Simulation summary

At the r2SCAN level, Ag10FeCu5 in Cm (close pair) shows a shortest distance between the two Fe atoms of 2.339 Å.
According to r2SCAN, FeCo11Ni3Cu3 in No. 143 (widely separated impurity pair) has a shortest distance between the two Fe atoms of 4.761 Å.
At the r2SCAN level, Pt4In7Fe in No. 38 (middle dopant pair) shows a shortest distance between the two Fe atoms of 4.472 Å.
According to HSE06, In7FeP8 in No. 42 (near configuration) has a shortest distance between the two Fe atoms of 4.038 Å.
According to PBEsol, Ir9FeSn8 in No. 8 (widely separated impurity pair) has a shortest distance between the two Fe atoms of 5.192 Å.